Crystal & Symmetry & Case & Method & Remark & Result & measured \\
\hline
Co2NiGa3 & P4/mmm & - & rVV10 & doubtful: it includes the strain energy of another functional's geometry & ΔHf -0.23 eV atom⁻¹ & - \\
K2HgSiSSe3 & Cm & - & r2SCANh & - & computed band gap Eg 1.50 eV & - \\
Y4Ir7Pb6 & Im-3m & +0.5% uniaxial strain along [001] & DFT-r2SCAN & - & DOS near EF (about ±0.4 eV) 0.378 states/eV per atom; strain energy 0.320 meV atom⁻¹; uniaxial stress (tension positive) 0.964 GPa & - \\
Ni3Ag6InSb & Cm & uniaxial strain ε = +0.5% along [010] & DFT-r2SCAN & - & longest Ni bond length in the first coordination shell 3.011 Å & - \\
YFe2Sn2 & I4/mmm & - & WC & doubtful: it includes the strain energy of another functional's geometry & ΔHf -0.12 eV atom⁻¹ & - \\
ordered In0.25Ga0.25Al0.5P0.5Sb0.25As0.25 & Cm & -3% (010) biaxial strain, out-of-plane dimension fixed & DFT-r2SCAN & - & strain energy 25.16 meV atom⁻¹; half-trace of the in-plane stress tensor (compression negative) -5.796 GPa & - \\
Fe4Pt4Ni & I4/mmm & - & r2SCAN-L & - & magnetic moment per atom 1.52 μB/atom & - \\
PbCdSnSe3 & P3m1 & - & PET-OMAD-S (machine-learned potential) & - & ΔHf -0.48 eV atom⁻¹ & - \\
Ni8Bi2P & Immm & - & HISS & - & computed band gap Eg 0.00 eV & - \\
Tl2AlF6 & C2/m & - & mBEEF & - & computed band gap Eg 0.00 eV & - \\
Co3Ag7 & C2/m & - & DFT-PBEsol & - & volumetric mass density 10.28 g/cm^3; mean distance to the closest neighbouring atom 2.628 Å; unit-cell edge length a 14.27 Å; unit cell dimension b 3.782 Å; c-axis length 5.658 Å; conventional unit cell angle β 99.78 deg & - \\
α-nitrogen (N) & - & - & HSE06+D3 & - & volumetric mass density 1.093 g/cm^3; mean distance to the closest neighbouring atom 1.102 Å; d_min(N–any atom) 1.102 Å & density 1.026 g/cm³ (solid, solid at low temperature) \\